At the r2SCAN+rVV10 level, AgGa5Se8 (P-42m) shows a highest phonon frequency of 290 cm-1, a mean phonon frequency of 156 cm-1, a Debye temperature of the mean phonon frequency of 299 K, a widest phonon gap of 9 cm-1, a zero point energy of 28.9 meV/atom and an isochoric specific heat at 298 K of 0.303 J/(g K).
At the r²SCAN level, NbNiGa (F4̄3m) shows a highest phonon frequency of 304 cm-1, a highest longitudinal phonon frequency at gamma of 304 cm-1, a mean phonon frequency of 206 cm-1, a Debye temperature of the mean phonon frequency of 395 K, a widest phonon gap of 0 cm-1 and a zero point energy of 38.3 meV/atom.
According to r²SCAN, NaNdO₂ (I4₁/amd) has a highest phonon frequency of 575 cm-1, a highest longitudinal phonon frequency at gamma of 570 cm-1, a mean phonon frequency of 257 cm-1, a Debye temperature of the mean phonon frequency of 492 K, a widest phonon gap of 0 cm-1 and a zero point energy of 47.7 meV/atom.
At the r2SCAN+rVV10 level, CdAlBiTe (R3m) shows a highest phonon frequency of 313 cm-1, a highest longitudinal phonon frequency at gamma of 312 cm-1, a mean phonon frequency of 136 cm-1, a Debye temperature of the mean phonon frequency of 261 K, a widest phonon gap of 109 cm-1 and a zero point energy of 25.3 meV/atom.
At the r²SCAN level, Na₂PdCl₄ (P4/ncc) shows a highest phonon frequency of 333 cm-1, a highest longitudinal phonon frequency at gamma of 332 cm-1, a mean phonon frequency of 164 cm-1, a Debye temperature of the mean phonon frequency of 314 K, a widest phonon gap of 30 cm-1 and a zero point energy of 30.4 meV/atom.
According to r²SCAN, perovskite-type NdRh₃B has a highest phonon frequency of 602 cm-1, a mean phonon frequency of 216 cm-1, a Debye temperature of the mean phonon frequency of 414 K, a widest phonon gap of 223 cm-1, a zero point energy of 40.1 meV/atom and an isochoric specific heat at 298 K of 0.239 J/(g K).
At the r2SCAN+U level, KUO₃ (Pm3̄m) shows a highest phonon frequency of 818 cm-1, a highest longitudinal phonon frequency at gamma of 715 cm-1, a mean phonon frequency of 245 cm-1, a Debye temperature of the mean phonon frequency of 470 K, a widest phonon gap of 271 cm-1 and a zero point energy of 45.5 meV/atom.
At the r²SCAN level, BiCuO₃ (P2₁/c) shows a highest phonon frequency of 676 cm-1, a highest longitudinal phonon frequency at gamma of 661 cm-1, a mean phonon frequency of 324 cm-1, a Debye temperature of the mean phonon frequency of 622 K, a widest phonon gap of 34 cm-1 and a zero point energy of 60.3 meV/atom.